Calculated properties

compound, space group, case, functional, remark, result
CsBiO2, C2/c, -, DFT-r2SCAN, -, r.m.s. amplitude of vibration of cesium parallel to the a axis at 298 K 0.153 Å; root-mean-square displacement of cesium atoms along b at 298 K 0.182 Å; √⟨u_c²⟩ of Cs at 298 K 0.144 Å; r.m.s. amplitude of vibration of bismuth parallel to the a axis at 298 K 0.131 Å; root-mean-square displacement of bismuth atoms along b at 298 K 0.172 Å; √⟨u_c²⟩ of Bi at 298 K 0.105 Å
HfZnO₃, "R3̄c, #167", -, DFT-r2SCAN, has imaginary modes, electronic contribution to the dielectric constant 4.38; real part of the refractive index 2.09; birefringence magnitude 0.047; electronic zero-frequency reflectivity R(0) 0.125; electronic polarisability 7.46 Å³ per formula unit; highest polar longitudinal optical phonon frequency 692 cm⁻¹
TlNaCs₂F₆, "Fm3̄m, #225", mobile holes (h⁺), HSE06+SOC, "The holes are so heavy that they may hop rather than move in bands, which the calculation assumes", "S (600 K, doping 1e+18 cm⁻³) 886 μV K⁻¹; S (600 K, doping 1e+19 cm⁻³) 688 μV K⁻¹; S (600 K, doping 1e+20 cm⁻³) 489 μV K⁻¹; S (600 K, doping 1e+21 cm⁻³) 290 μV K⁻¹"
BiLi₆KO₆, "R3̄m, #166", electron carriers, r²SCAN+SOC, -, "S (900 K, doping 1e+18 cm⁻³) -564 μV K⁻¹; S (900 K, doping 1e+19 cm⁻³) -367 μV K⁻¹; S (900 K, doping 1e+20 cm⁻³) -181 μV K⁻¹; S (900 K, doping 1e+21 cm⁻³) -53 μV K⁻¹"
MnNiAg₂O₄, "P2/m, #10", temperature: 300 K, r²SCAN+U, -, median mean free path (MFP) of heat-conducting phonons 39 nm; median vg of heat-carrying phonons 3.5 km/s; median relaxation time τ of the heat carriers 14 ps
K₃SbO₃, "P2₁3, #198", -, DFT-HSE06, -, electronic contribution to the dielectric constant 2.77; real part of the refractive index 1.66; birefringence magnitude 0.000; electronic zero-frequency reflectivity R(0) 0.062; electronic polarisability 12.9 Å³ per formula unit
Zr₂ON₂, "I4/mmm, #139", -, DFT-r2SCAN, -, vibrational free energy at 50 K 70 meV atom⁻¹; vibrational free energy at 100 K 68 meV atom⁻¹; vibrational free energy at 200 K 60 meV atom⁻¹; vibrational free energy at 298 K 44 meV atom⁻¹; vibrational free energy at 600 K -40 meV atom⁻¹; vibrational free energy at 1000 K -207 meV atom⁻¹
Zr₆O₁₁, "Pmm2, #25", -, DFT-r2SCAN, -, Zr–O nearest-neighbor distance 2.04 Å
CdCl2-type CoCl2, R-3m, -, r²SCAN+U+rVV10, -, upper limit of the phonon spectrum 287 cm⁻¹; maximum longitudinal phonon frequency at the Gamma point 284 cm⁻¹; ⟨ωph⟩ 183 cm⁻¹; Debye temperature from the mean lattice vibrational frequency 352 K; maximum phonon gap 0 cm⁻¹; zero-point energy correction 34.1 meV atom⁻¹
FeGa2(PO4)3, C2, -, r²SCAN+U and HSE06, -, vibrational frequency with the highest IR intensity 1043 cm⁻¹; infrared intensity IIR of the strongest IR-active phonon 2528 km/mol; total IR intensity 14439 km/mol; highest polar longitudinal optical phonon frequency 1191 cm⁻¹
Mn6O7F5, Cm, -, r²SCAN+U and HSE06, -, electronic contribution to the dielectric constant 4.53; vibrational part of the static dielectric constant 5.84; real part of the refractive index 2.13; birefringence magnitude 0.550; electronic zero-frequency reflectivity R(0) 0.130; electronic polarisability 25.5 Å³ per formula unit
MoBaO₄, "P2₁/m, #11", electron carriers, r²SCAN+SOC, "The electrons are so heavy that they may hop rather than move in bands, which the calculation assumes", (PF/τ)_max (300 K) 14 ×10¹⁰ W/(m K² s); (PF/τ)_max (600 K) 14 ×10¹⁰ W/(m K² s); (PF/τ)_max (900 K) 13 ×10¹⁰ W/(m K² s)